DD-r2SCAN predicts that Si-site Ir in 4H-silicon carbide (P63mc, no. 186) (on the hexagonal site of Si, net spin 2 μB at charge -1 and 3 μB at charge -2) (remark: such barriers missed their lab check, and real ones can be far lower) has an Eb,n (classical, CC diagram, q = -1 before capture) of 0.07 eV and a Marcus barrier height for electron trapping at the defect with charge -1 of 0.07 eV.
DD-r2SCAN gives an interstitial Ag atom in monoclinic hafnium oxide (P21/c, no. 14) (net spin 1 μB at charge 0 and 0 μB at charge -1) (remark: one charge is never the lowest (negative U); one vibration describes it poorly; such barriers missed their lab check, and real ones can be far lower) an Eb,n (classical, CC diagram, q = 0 before capture) of 0.08 eV and a Marcus barrier height for electron trapping at the defect with charge 0 of 0.00 eV.
DD-r2SCAN gives a La vacancy defect in A-type lanthanum oxide (net spin 1 μB at charge 0 and 0 μB at charge -1, in a metastable form at charge -1) (remark: the same atoms are lower as another defect; such barriers missed their lab check, and real ones can be far lower) an Eb,n (classical, CC diagram, q = 0 before capture) of 1.47 eV.
HISS predicts that O-site P in IGZO (InGaZnO4) (P2/m, no. 10) (with its cations ordered, on the O site with 3 In + 1 Zn neighbours at a mean 2.12 Å, net spin 1 μB at charge +4 and 0 μB at charge +3) (remark: it has rearranged away from the named sites; one charge is never the lowest (negative U); an unsure charge correction; one vibration describes it poorly; from an extrapolated curve; such barriers missed their lab check, and real ones can be far lower) has an Eb,n (classical, CC diagram, q = +4 before capture) of 0.06 eV.
HISS gives In-site Li in bixbyite indium oxide (on the In site with 6 O neighbours at a mean 2.19 Å, net spin 1 μB at charge +1 and 0 μB at charge 0) (remark: the same atoms are lower as another defect; the carrier changes its orbital on the way; such barriers missed their lab check, and real ones can be far lower) an Eb,n (classical, CC diagram, q = +1 before capture) of 0.27 eV and a Marcus barrier height for electron trapping at the defect with charge +1 of 0.38 eV.
DFT-HSE06 gives Ag on Ga's site in β-Ga2O3 (C2/m) (on the Ga site with 6 O neighbours at a mean 2.00 Å, net spin 2 μB at charge 0 and 1 μB at charge -1) (remark: from an extrapolated curve; such barriers missed their lab check, and real ones can be far lower) an Eb,n (classical, CC diagram, q = 0 before capture) of 0.22 eV.
DD-r2SCAN gives a S–vacancy defect pair (S_O–Vac_O) in quartz (silica) (P3221, no. 154) (net spin 1 μB at charge +1 and 0 μB at charge 0, in a metastable form at charge 0) (remark: one charge is never the lowest (negative U); such barriers missed their lab check, and real ones can be far lower) an Eb,n (classical, CC diagram, q = +1 before capture) of 0.91 eV and a Marcus barrier height for electron trapping at the defect with charge +1 of 0.84 eV.
HISS gives an interstitial H atom in beta-silicon nitride (P63/m, no. 176) (net spin 0 μB at charge +1 and 1 μB at charge 0, in a metastable form at charge 0) (remark: one charge is never the lowest (negative U); from an extrapolated curve; such barriers missed their lab check, and real ones can be far lower) an Eb,n (classical, CC diagram, q = +1 before capture) of 0.06 eV and a Marcus barrier height for electron trapping at the defect with charge +1 of 0.12 eV.